Within HSE06@PBE, ordered Cd0.5Zn0.5F2 (No. 65) is found to have a calculated VBM–CBM gap of 5.3 eV.